Simulation summary

Formula & Symmetry & System & Method & Remark & Result & expt. \\
\hline
TiCrSbO$_6$ & P4$_2$nm & - & Boltzmann equation in the hybrid HSE06 & - & share of the lattice thermal conductivity that is tunnelling between modes at 300 K by the Boltzmann equation in HSE06 2.34 %; mean width of the phonons, as a share of their frequency, in HSE06 at 300 K 1.1 % & - \\
BiSe2 & C2/m & - & r2SCAN+rVV10 & - & lattice thermal conductivity in its best direction at 300 K by the Boltzmann equation in r2SCAN 1.97 W/(m K) & - \\
GeAs$_4$Te$_7$ & P$\bar{3}$m1 & - & r2SCAN meta-GGA & - & electronic permittivity 56.31 & - \\
Ga$_5$Co$_3$Ce$_2$ & Ibam & (010) surface plane & r2SCAN meta-GGA & - & surface energy 1.3 J/m² & - \\
ZnMgSeS & P3m1 & - & strained cells' stresses (r2SCAN) & - & longitudinal modulus, as AMSET was given it 93 GPa & - \\
Ir$_3$Sc$_3$Ge$_2$B & P$\bar{6}$2m & - & r2SCAN meta-GGA & - & magnetic moment 0.0 μB per atom & - \\
Mg$_2$TeO$_5$ & C2/c & temperature: 300, mass of: Mg, mass: 65.4 & Boltzmann equation in PET-MAD, on a structure that the potential relaxed and DFT didn't, with Mg's mass set to 65.4 & - & share of the lattice thermal conductivity that is tunnelling between modes at 300 K by the Boltzmann equation in a learned potential, with one element's mass changed 4.49 %; share of the heat-carrying phonons' scattering that is by four-phonon collisions at 300 K by the Boltzmann equation in a learned potential, with one element's mass changed 5.3 %; free path beyond which half of the heat is carried at 300 K by the Boltzmann equation in a learned potential, with one element's mass changed 43.2 nm; lattice thermal conductivity along a at 300 K by the Boltzmann equation in a learned potential, with one element's mass changed 7.37 W/(m K); lattice thermal conductivity along b at 300 K by the Boltzmann equation in a learned potential, with one element's mass changed 7.34 W/(m K); lattice thermal conductivity along c at 300 K by the Boltzmann equation in a learned potential, with one element's mass changed 9.17 W/(m K) & - \\
La3N2S & P-3m1 & - & r2SCAN with the coupling to phonons & - & Sommerfeld coefficient γ in r2SCAN, with any correction for spin-orbit coupling 4.18 mJ/(mol K²) & - \\
SrAl$_9$ZrO$_{18}$B & P6$_3$/m & - & r2SCAN meta-GGA & - & lattice thermal conductivity along a at 300 K by the Boltzmann equation in r2SCAN 6.34 W/(m K); lattice thermal conductivity along b at 300 K by the Boltzmann equation in r2SCAN 6.34 W/(m K); lattice thermal conductivity along c at 300 K by the Boltzmann equation in r2SCAN 8.55 W/(m K); free path beyond which half of the heat is carried at 300 K by the Boltzmann equation in r2SCAN 37.3 nm; mean lattice thermal conductivity with one isotope of each element at 300 K by the Boltzmann equation in r2SCAN 7.22 W/(m K); share of the heat-carrying phonons' scattering that is by four-phonon collisions at 300 K by the Boltzmann equation in r2SCAN 3.6 % & - \\
ZrMnO$_3$ & R$\bar{3}$ & - & r2SCAN meta-GGA & - & shear modulus 53 GPa; Young's modulus 144 GPa & - \\
BeHg$_2$Te$_3$ & Cc & - & HSE06 hybrid DFT & - & calculated least direct gap 1.16 eV & - \\
Ta$_2$Cu$_3$Tl$_3$S$_8$ & C2 & - & r2SCAN meta-GGA & - & magnetic moment 0.0 μB per atom & - \\
Ca2OS & Pmmn & (001) surface & r2SCAN meta-GGA & - & ionization energy 4.5 eV & - \\
SnRh$_3$Mg$_3$ & R3m & - & Meep, on r2SCAN & - & wire-grid extinction ratio at 193 nm 14.0 dB; wire-grid transmittance at 193 nm 25 % & - \\
Zr$_8$C$_3$N$_4$ & C2/m & - & r2SCAN meta-GGA & - & spin polarisation of the current, negative for the minority spin 0.00 %; lowest plasma frequency of any direction 3.42 eV; highest plasma frequency of any direction 3.76 eV; resistivity times mean free path 24.2 10⁻¹⁶ Ω m²; resistivity times mean free path, along the best axis 21.3 10⁻¹⁶ Ω m²; resistivity times mean free path, along the worst axis 27.9 10⁻¹⁶ Ω m² & - \\
behierite (TaBO$_4$) & - & - & HSE06 hybrid DFT & - & calculated least direct gap 5.30 eV; calculated band gap with spin-orbit coupling 5.26 eV; density 8.04 g/cm³; energy above competing phases -56 meV/atom & density 7.86 g/cm³ (behierite) \\
Ba2Sc2O5 & Pbam & - & HSE06 hybrid DFT & - & calculated least direct gap 4.34 eV; density 5.26 g/cm³; energy above competing phases 17 meV/atom & - \\
Y3CoO6 & R-3 & (21-34) surface, no spin & r2SCAN meta-GGA & - & surface energy 1.4 J/m² & - \\
InHg$_2$AgTe$_4$ & I$\bar{4}$2m & temperature: 300 & HSE06+D3 & - & lattice thermal conductivity in its best direction at 300 K by the Boltzmann equation in HSE06 1.00 W/(m K); mean lattice thermal conductivity with one isotope of each element at 300 K by the Boltzmann equation in HSE06 0.94 W/(m K); share of the heat-carrying phonons' scattering that is by four-phonon collisions at 300 K by the Boltzmann equation in HSE06 41.8 %; free path beyond which half of the heat is carried at 300 K by the Boltzmann equation in HSE06 18.3 nm; lattice thermal conductivity along a at 300 K by the Boltzmann equation in HSE06 1.00 W/(m K); lattice thermal conductivity along b at 300 K by the Boltzmann equation in HSE06 1.00 W/(m K) & - \\
SnCuLi$_2$ & F$\bar{4}$3m & - & r2SCAN, for the best-conducting or the mean polarisation & - & energy of the lowest plasmon for the best-conducting or the mean polarisation 2.26 eV & - \\
PtK$_2$As$_2$ & Cmcm & element: Pt & r2SCAN, harmonic & - & root-mean-square displacement of Pt along one axis at 298 K by r2SCAN 0.156 Å & - \\
BeZnO$_2$ & I$\bar{4}$2d & - & AMSET without the carriers' screening of phonons (r2SCAN's bands fitted to HSE06's, with spin-orbit coupling) & - & share of polar phonons in the pure crystal's scattering of holes at 900 K 97 %; ratio of the best axis's peak power factor with holes at 900 K by AMSET to the worst axis's at that doping 1.3; peak power factor with holes at 900 K by AMSET along the best axis 6.5 μW/(cm K²); conductivity with 10¹⁹ holes per cm³ at 900 K by AMSET 1 S/cm; mobility with 10¹⁹ holes per cm³ at 900 K by AMSET 1 cm²/(V s) & - \\
GaCd$_2$Pd & P6$_3$/mmc & - & r2SCAN meta-GGA & - & bulk modulus 98 GPa & - \\
zircon-type VScO$_4$ & - & bands: hse06, direction: fastest, kelvin: 600, field: 100, length: 50, height: 0.3 & ensemble Monte Carlo (on r2SCAN's valleys corrected by HSE06, with an input set by hand) & with an input chosen by hand & drift velocity of electrons at 100 kV/cm and 600 K 0.09 10⁷ cm/s; mean energy of electrons at 100 kV/cm and 600 K 0.131 eV; mean velocity of electrons over their first 50 nm at 100 kV/cm and 600 K 0.09 10⁷ cm/s; electron mobility along the field by Monte Carlo at 600 K 9 cm²/(V s) & - \\
Bi$_2$SrO$_6$ & P$\bar{3}$1m & - & r2SCAN+rVV10 & - & magnetic moment 0.0 μB per atom & - \\
CdCuAgSiTe$_4$ & I$\bar{4}$ & - & r2SCAN+rVV10 & - & lattice thermal conductivity in its best direction at 300 K by the Boltzmann equation in r2SCAN 2.10 W/(m K) & - \\
BeSiSb$_2$ & I$\bar{4}$2d & - & full matrix elements in PBEsol, on HSE06's bands & - & electron mobility from full matrix elements 630 cm²/(V s); hole mobility from full matrix elements 1600 cm²/(V s) & - \\
Zr$_3$SiN & Cmcm & - & r2SCAN meta-GGA & - & volume 17 Å³ per atom & - \\
Zr$_3$Sr$_4$O$_{10}$ & Fmm2 & (111) surface plane & r2SCAN meta-GGA & - & surface energy 1.1 J/m² & - \\
In$_2$Te$_2$Se & Cc & - & G0W0 with the Wannier-Mott model (from r2SCAN) & with the binding by the Wannier-Mott model & calculated optical gap by G0W0 and the Bethe-Salpeter equation 1.89 eV; energy of the lowest direct exciton by G0W0 and the Bethe-Salpeter equation 1.89 eV & - \\
Mo$_2$YLiO$_8$ & P$\bar{1}$ & - & HSE06 hybrid DFT & - & calculated least direct gap 4.97 eV; calculated band gap with spin-orbit coupling 4.94 eV; density 4.38 g/cm³; energy above competing phases 53 meV/atom & Mo2YLiO8 (scheelite, I41/a): density 4.67 g/cm³ (single crystal) \\
Ga$_2$MgSiN$_4$ & I$\bar{4}$2m & - & r2SCAN meta-GGA & - & bulk modulus 194 GPa & - \\